First-principles data

* tetragonal CdIn2GeN4 (I-42m): G0W0@r²SCAN theoretical difference between the direct and fundamental G0W0 band gaps without excitonic effects 0.00 eV
* trigonal CaSnTeO6 (P312): G0W0@r²SCAN theoretical difference between the direct and fundamental G0W0 band gaps without excitonic effects 0.29 eV